r2SCAN predicts that GaV4Ti [Cmmm] has a states at the Fermi level per eV per atom of its element (Ti 3d) of 0.31, a states at the Fermi level per eV per atom of its element (V 3d) of 0.70, a states at the Fermi level per eV per atom of its element (Ga 4s) of 0.036 and a states at the Fermi level per eV per atom of its element (Ga 4p) of 0.23.